{"compound": "fluorine interstitial in low-density a-InGaZnO4 with a density of 5.24 g cm⁻³", "system": "mean over 3 sites with 2 In + 1 Ga around the defect's anion, Fermi level at the conduction band minimum, against ½F2", "method": "hybrid DFT (HSE06)", "remark": "a learned potential made the glass; not checked against measurements", "formation energy in charge state -1 [eV]": -2.91}
{"compound": "cyclic C(CH2CH3)CH2CH2CHCH adsorbed on the Ni(111) surface", "method": "rev-vdW-DF2", "remark": "this method missed its lab check", "E_f (vs. CH4(g), H2(g)) [eV]": 5.06}
{"compound": "substitutional fluorine impurity (F_O) in amorphous In-Ga-Zn-O of composition In:Ga:Zn = 1:2:1", "system": "O site, originally CN = 3 with r(O–Zn) = 1.87, 1.91 Å and r(O–In) = 1.99 Å, E_C − E_F = 0, w.r.t. ½F2 and ½O2", "method": "hybrid DFT (HSE06)", "remark": "a learned potential made the glass; not checked against measurements; one site in one model; the ion has left its site, so it's more like an interstitial near a neutral vacancy; includes a lasting rearrangement of the glass", "formation energy in charge state -1 [eV]": -0.19}
{"compound": "Ti(CH3)Cl adspecies on the Si termination of C54 TiSi2(111)", "method": "r2SCAN+rVV10//rev-vdW-DF2", "remark": "the same calculation in rev-vdW-DF2 missed its lab check", "energy of formation from Ti(s), CH4(g), HCl(g) and H2(g) [eV]": -1.83}
{"compound": "SiH adsorbed on Rh(211) precovered with 20.6 Si per nm²", "system": "1.07 nm² cell", "method": "rev-vdW-DF2", "remark": "this method missed its lab check on clean surfaces; the surface itself rearranges; the layer rearranges into a lower form than its reference; the layer has a lower arrangement that the search missed", "E_f (vs. SiH4(g), H2(g)) [eV]": -0.48, "shift in adsorption energy vs. the clean surface (positive if weaker) [eV]": 2.19}
{"compound": "atomic H adsorbed on Ir(211) precovered with 3.7 N per nm²", "system": "1.09 nm² cell", "method": "r2SCAN+rVV10//rev-vdW-DF2", "remark": "the same calculation in rev-vdW-DF2 missed its lab check on clean surfaces", "reaction energy of formation from gaseous H2 [eV]": -0.56, "shift in adsorption energy vs. the clean surface (positive if weaker) [eV]": 0.35}
{"compound": "missing Zr atom in amorphous Cu50Zr50", "system": "mean of the per-site values", "method": "DFT (r2SCAN)", "remark": "not checked against measurements; a learned potential made the glass; only 1 site gave a value; sites were chosen for an easy hop of the host's atom", "defect formation energy with the Zr chemical potential taken from bulk Zr [eV]": 2.32}
{"compound": "CH2CH adsorbate on a Sc/Si-terminated ScSi(010) slab (bulk axes c < a < b)", "method": "r2SCAN+rVV10//rev-vdW-DF2", "remark": "the same calculation in rev-vdW-DF2 missed its lab check", "E_f (vs. CH4(g), H2(g)) [eV]": 2.14}
{"compound": "F on O's site in amorphous In-Zn oxide (In:Zn = 1:1)", "system": "at an O site originally bonded to In at 2.08 Å, In at 2.09 Å, In at 2.26 Å, In at 2.33 Å, Fermi level at the conduction band minimum, against ½F2 and ½O2", "method": "HISS", "remark": "a learned potential made the glass; not checked against measurements; one site in one model", "formation energy in charge state +1 [eV]": -1.27}
{"compound": "substitutional fluorine impurity (F_O) in amorphous In-Ga-Zn-O of composition In:Ga:Zn = 1:3:2", "system": "original site bonds O–Ga 1.84 Å, O–Zn 1.89 Å, O–In 2.16 Å, E_F = E_CBM, chemical potentials from ½F2 and ½O2", "method": "hybrid DFT (HSE06)", "remark": "a learned potential made the glass; not checked against measurements; one site in one model; may include the glass's own relaxation; the ion has left its site, so it's more like an interstitial near a neutral vacancy", "formation energy in charge state -1 [eV]": 0.08}
{"compound": "CH3CCHC/θ-CuAl2(001) (Al-terminated)", "method": "rev-vdW-DF2", "remark": "this method missed its lab check; the surface itself rearranges", "E_f (vs. CH4(g), H2(g)) [eV]": 4.21}
{"compound": "CH3CH2CH2 adsorbate on PtSi(011) with Si termination, indexed with axes b < a < c", "method": "RPBE//rev-vdW-DF2", "remark": "the same calculation in rev-vdW-DF2 missed its lab check", "E_f (vs. CH4(g), H2(g)) [eV]": 1.42}
{"compound": "C vacancy near the interface of SiO2 on 4H-SiC(11-20)", "system": "5.3 Å into the 4H-SiC from interface 2, at a site bonded to 4 Si, Fermi level at the VBM of 4H-SiC, against graphite", "method": "HISS", "remark": "one site in one model; not checked against measurements", "defect formation energy in charge state +2 [eV]": 1.41, "defect formation energy in charge state +1 [eV]": 3.31, "defect formation energy in charge state 0 [eV]": 5.27, "defect formation energy in charge state -1 [eV]": 8.51, "defect formation energy in charge state -2 [eV]": 11.70}
{"compound": "substitutional fluorine impurity (F_O) in amorphous In-Ga-Zn-O of composition In:Ga:Zn = 10:1:1", "system": "Fermi level at the conduction band edge, reference states ½F2 and ½O2, oxygen site with original nearest neighbors Zn (2.03 Å) and In (2.13, 2.16, 2.37 Å)", "method": "HISS", "remark": "a learned potential made the glass; not checked against measurements; one site in one model", "formation energy in charge state +1 [eV]": -0.95, "formation energy in charge state -1 [eV]": -0.19}
{"compound": "Cl interstitial in amorphous In-Ga-Zn-O (In:Ga:Zn = 2:1:2)", "system": "at a site where it rests at charge -1 as a chloride ion, with Cl bonded to Zn at 2.42 Å, In at 2.62 Å, In at 2.72 Å, Zn at 2.84 Å, Fermi level at the conduction band minimum, against ½Cl2", "method": "DD-PBE0", "remark": "a learned potential made the glass; not checked against measurements; one site in one model", "formation energy in charge state -1 [eV]": -1.28}
{"compound": "CF2(ads) on Co(0001)", "method": "RPBE//rev-vdW-DF2", "remark": "the same calculation in rev-vdW-DF2 missed its lab check", "formation energy relative to HF(g), CH4(g) and H2(g) [eV]": 3.07}